Compound & Symmetry & Case & Theory & Remark & Result \\
\hline
BaSr₃Sb₂O & I4mm & n-type carriers & r2SCAN + SOC & The undoped crystal's own electrons and holes change the coefficient by 10 μV/K or more up to 10¹⁸ per cm³ at 900 K, and the second set's often at heavier doping and lower temperature too. Those values hang on the gap, and on giving electrons and holes the same relaxation time. r2SCAN usually makes a gap too narrow. HSE06 gives these bands a gap of 1.13 eV & peak τ-scaled power factor σS²/τ at 300 K 2.7 ×10¹⁰ W/(m K² s); peak τ-scaled power factor σS²/τ at 600 K 7.0 ×10¹⁰ W/(m K² s); peak τ-scaled power factor σS²/τ at 900 K 12 ×10¹⁰ W/(m K² s) \\
holmium arsenide & Fm-3m & n-type carriers & r2SCAN + SOC & The undoped crystal's own electrons and holes change the coefficient by 10 μV/K or more up to 10²⁰ per cm³ at 300 K, up to 10²¹ at 600 K and up to 10²¹ at 900 K, and the second set's often at heavier doping and lower temperature too. Those values hang on the overlap, and on giving electrons and holes the same relaxation time. r2SCAN can close a real gap. In the DFT code and without spin-orbit coupling, HSE06 gives these bands no gap & peak τ-scaled power factor σS²/τ at 300 K 1.8 ×10¹⁰ W/(m K² s); peak τ-scaled power factor σS²/τ at 600 K 7.2 ×10¹⁰ W/(m K² s); peak τ-scaled power factor σS²/τ at 900 K 16 ×10¹⁰ W/(m K² s) \\
BaMgF4 & Cmcm & electrons & r2SCAN + SOC & - & peak τ-scaled power factor σS²/τ at 300 K 3.0 ×10¹⁰ W/(m K² s); peak τ-scaled power factor σS²/τ at 600 K 8.2 ×10¹⁰ W/(m K² s); peak τ-scaled power factor σS²/τ at 900 K 15 ×10¹⁰ W/(m K² s) \\
Ag₂Sc₂TiS₆ & P-31m & holes & r2SCAN + SOC & The undoped crystal's own electrons and holes change the coefficient by 10 μV/K or more up to 10¹⁸ per cm³ at 600 K and up to 10¹⁹ at 900 K, and the second set's often at heavier doping and lower temperature too. Those values hang on the gap, and on giving electrons and holes the same relaxation time. r2SCAN usually makes a gap too narrow. HSE06 gives these bands a gap of 1.23 eV & peak τ-scaled power factor σS²/τ at 300 K 29 ×10¹⁰ W/(m K² s); peak τ-scaled power factor σS²/τ at 600 K 62 ×10¹⁰ W/(m K² s); peak τ-scaled power factor σS²/τ at 900 K 88 ×10¹⁰ W/(m K² s) \\
AgScP2S6 & P-31c & electrons & HSE06 + SOC & - & peak τ-scaled power factor σS²/τ at 300 K 21 ×10¹⁰ W/(m K² s); peak τ-scaled power factor σS²/τ at 600 K 30 ×10¹⁰ W/(m K² s); peak τ-scaled power factor σS²/τ at 900 K 34 ×10¹⁰ W/(m K² s) \\
Sr₄Hf₃ZrO₁₂ & P-1 & n-type carriers & HSE06 + SOC & - & peak τ-scaled power factor σS²/τ at 300 K 9.8 ×10¹⁰ W/(m K² s); peak τ-scaled power factor σS²/τ at 600 K 33 ×10¹⁰ W/(m K² s); peak τ-scaled power factor σS²/τ at 900 K 60 ×10¹⁰ W/(m K² s) \\
Na₂UF₈ & I4/mmm & holes & r2SCAN + SOC & The holes are so heavy that they may hop rather than move in bands, which the calculation assumes & peak τ-scaled power factor σS²/τ at 300 K 7.6 ×10¹⁰ W/(m K² s); peak τ-scaled power factor σS²/τ at 600 K 12 ×10¹⁰ W/(m K² s); peak τ-scaled power factor σS²/τ at 900 K 12 ×10¹⁰ W/(m K² s) \\
pyrite-type RuS2 & Pa-3 & holes & r2SCAN + SOC & The undoped crystal's own electrons and holes change the coefficient by 10 μV/K or more up to 10¹⁸ per cm³ at 600 K and up to 10¹⁹ at 900 K, and the second set's often at heavier doping and lower temperature too. Those values, of which some even have their sign reversed, hang on the gap, and on giving electrons and holes the same relaxation time. r2SCAN usually makes a gap too narrow. HSE06 gives these bands a gap of 1.72 eV & peak τ-scaled power factor σS²/τ at 300 K 38 ×10¹⁰ W/(m K² s); peak τ-scaled power factor σS²/τ at 600 K 58 ×10¹⁰ W/(m K² s); peak τ-scaled power factor σS²/τ at 900 K 64 ×10¹⁰ W/(m K² s) \\
CdZnTe₂ & Cm & holes & HSE06 + SOC & - & peak τ-scaled power factor σS²/τ at 300 K 4.9 ×10¹⁰ W/(m K² s); peak τ-scaled power factor σS²/τ at 600 K 15 ×10¹⁰ W/(m K² s); peak τ-scaled power factor σS²/τ at 900 K 26 ×10¹⁰ W/(m K² s) \\
Tl2SiS3 & P-1 & holes & HSE06 + SOC & - & peak τ-scaled power factor σS²/τ at 300 K 14 ×10¹⁰ W/(m K² s); peak τ-scaled power factor σS²/τ at 600 K 31 ×10¹⁰ W/(m K² s); peak τ-scaled power factor σS²/τ at 900 K 46 ×10¹⁰ W/(m K² s) \\
Sr(HSeO3)2 & P-1 & holes & HSE06 + SOC & - & peak τ-scaled power factor σS²/τ at 300 K 6.0 ×10¹⁰ W/(m K² s); peak τ-scaled power factor σS²/τ at 600 K 10 ×10¹⁰ W/(m K² s); peak τ-scaled power factor σS²/τ at 900 K 12 ×10¹⁰ W/(m K² s) \\
strontium selenite & Pnma & n-type carriers & HSE06 + SOC & - & peak τ-scaled power factor σS²/τ at 300 K 16 ×10¹⁰ W/(m K² s); peak τ-scaled power factor σS²/τ at 600 K 27 ×10¹⁰ W/(m K² s); peak τ-scaled power factor σS²/τ at 900 K 34 ×10¹⁰ W/(m K² s) \\
KZn₄Sb₃O₁₂ & R3 & n-type carriers & r2SCAN + SOC & - & peak τ-scaled power factor σS²/τ at 300 K 2.2 ×10¹⁰ W/(m K² s); peak τ-scaled power factor σS²/τ at 600 K 6.1 ×10¹⁰ W/(m K² s); peak τ-scaled power factor σS²/τ at 900 K 11 ×10¹⁰ W/(m K² s) \\
GaRhS₃ & Pnma & n-type carriers & HSE06 + SOC & - & peak τ-scaled power factor σS²/τ at 300 K 26 ×10¹⁰ W/(m K² s); peak τ-scaled power factor σS²/τ at 600 K 52 ×10¹⁰ W/(m K² s); peak τ-scaled power factor σS²/τ at 900 K 61 ×10¹⁰ W/(m K² s) \\
zinc selenide & Fm-3m & n-type carriers & HSE06 + SOC & - & peak τ-scaled power factor σS²/τ at 300 K 2.7 ×10¹⁰ W/(m K² s); peak τ-scaled power factor σS²/τ at 600 K 8.8 ×10¹⁰ W/(m K² s); peak τ-scaled power factor σS²/τ at 900 K 17 ×10¹⁰ W/(m K² s) \\
HgP₂ & Pna2₁ & holes & r2SCAN + SOC & - & highest power factor normalised by the relaxation time at 300 K with a Seebeck coefficient of magnitude no less than 100 microvolts per K 15 ×10¹⁰ W/(m K² s) \\
AgAlSnTe₄ & I-4 & holes & HSE06 + SOC & - & highest power factor normalised by the relaxation time at 300 K with a Seebeck coefficient of magnitude no less than 100 microvolts per K 2.3 ×10¹⁰ W/(m K² s); highest power factor normalised by the relaxation time at 600 K with a Seebeck coefficient of magnitude no less than 100 microvolts per K 21 ×10¹⁰ W/(m K² s) \\
ScInS₂ & R3m & holes & r2SCAN + SOC & The undoped crystal's own electrons and holes change the coefficient by 10 μV/K or more up to 10¹⁸ per cm³ at 600 K and up to 10¹⁹ at 900 K, and the second set's often at heavier doping and lower temperature too. Those values hang on the gap, and on giving electrons and holes the same relaxation time. r2SCAN usually makes a gap too narrow. HSE06 gives these bands a gap of 0.88 eV & peak τ-scaled power factor σS²/τ at 300 K 3.6 ×10¹⁰ W/(m K² s); peak τ-scaled power factor σS²/τ at 600 K 9.3 ×10¹⁰ W/(m K² s); peak τ-scaled power factor σS²/τ at 900 K 16 ×10¹⁰ W/(m K² s) \\
Zn₂SiS₄ & I-42m & n-type carriers & HSE06 + SOC & - & highest power factor normalised by the relaxation time at 300 K with a Seebeck coefficient of magnitude no less than 100 microvolts per K 2.8 ×10¹⁰ W/(m K² s); highest power factor normalised by the relaxation time at 600 K with a Seebeck coefficient of magnitude no less than 100 microvolts per K 30 ×10¹⁰ W/(m K² s) \\
Ag2Ga2Te3S & C2 & holes & r2SCAN + SOC & The undoped crystal's own electrons and holes change the coefficient by 10 μV/K or more up to 10¹⁸ per cm³ at 900 K, and the second set's often at heavier doping and lower temperature too. Those values hang on the gap, and on giving electrons and holes the same relaxation time. r2SCAN usually makes a gap too narrow. HSE06 gives these bands a gap of 1.32 eV & highest power factor normalised by the relaxation time at 300 K with a Seebeck coefficient of magnitude no less than 100 microvolts per K 4.7 ×10¹⁰ W/(m K² s) \\
MoSeS & P-3m1 & electrons & HSE06 + SOC & - & peak τ-scaled power factor σS²/τ at 300 K 27 ×10¹⁰ W/(m K² s); peak τ-scaled power factor σS²/τ at 600 K 66 ×10¹⁰ W/(m K² s); peak τ-scaled power factor σS²/τ at 900 K 92 ×10¹⁰ W/(m K² s) \\
lithium tantalate & Cmcm & n-type carriers & r2SCAN + SOC & - & highest power factor normalised by the relaxation time at 300 K with a Seebeck coefficient of magnitude no less than 100 microvolts per K 8.1 ×10¹⁰ W/(m K² s) \\
IrSbP & P21/c & electrons & r2SCAN + SOC & The undoped crystal's own electrons and holes change the coefficient by 10 μV/K or more up to 10¹⁸ per cm³ at 900 K, and the second set's often at heavier doping and lower temperature too. Those values hang on the gap, and on giving electrons and holes the same relaxation time. r2SCAN usually makes a gap too narrow. HSE06 gives these bands a gap of 1.39 eV & peak τ-scaled power factor σS²/τ at 300 K 18 ×10¹⁰ W/(m K² s); peak τ-scaled power factor σS²/τ at 600 K 45 ×10¹⁰ W/(m K² s); peak τ-scaled power factor σS²/τ at 900 K 64 ×10¹⁰ W/(m K² s) \\
KLiPO3F·H2O & P21/c & holes & r2SCAN + SOC & The holes are so heavy that they may hop rather than move in bands, which the calculation assumes & peak τ-scaled power factor σS²/τ at 300 K 1.9 ×10¹⁰ W/(m K² s); peak τ-scaled power factor σS²/τ at 600 K 1.5 ×10¹⁰ W/(m K² s); peak τ-scaled power factor σS²/τ at 900 K 1.3 ×10¹⁰ W/(m K² s) \\